germanium monoselenide (space group Cmcm, no. 63) by HSE06 with spin-orbit coupling → ΔE_g (smallest vertical gap minus band gap, HSE06 with SOC) 0.31 eV, E_g(HSE06) − E_g(HSE06+SOC) 0.02 eV